Mg4B6O12Te [I-43m, #217]; DFT (PBEsol); mean linear thermal expansion at 300 K in the full quasi-harmonic approximation by PBEsol: 2.7 10⁻⁶/K; share of the positive part of the expansion at 300 K that modes with a negative Grüneisen parameter cancel, by PBEsol: 27 %
FeCoB2 [Pmc21]; DFT (PBEsol); mean linear thermal expansion at 300 K in the full quasi-harmonic approximation by PBEsol: 7.0 10⁻⁶/K; share of the positive part of the expansion at 300 K that modes with a negative Grüneisen parameter cancel, by PBEsol: 0.00 %
orthorhombic perovskite MnCaO3; DFT (PBEsol); mean linear thermal expansion at 300 K in the full quasi-harmonic approximation by PBEsol: 9.2 10⁻⁶/K; share of the positive part of the expansion at 300 K that modes with a negative Grüneisen parameter cancel, by PBEsol: 0.00 % [measured: linear thermal expansion coefficient 13.6 10⁻⁶/K (orthorhombic perovskite, powder, 298 to 973 K, in air, average from cube root of cell volume, high-temperature XRD)]
magnesium rhodium titanium oxide MgRh2TiO6 [R3, #146]; DFT (PBEsol); mean linear thermal expansion at 300 K in the full quasi-harmonic approximation by PBEsol: 5.7 10⁻⁶/K; share of the positive part of the expansion at 300 K that modes with a negative Grüneisen parameter cancel, by PBEsol: 3 %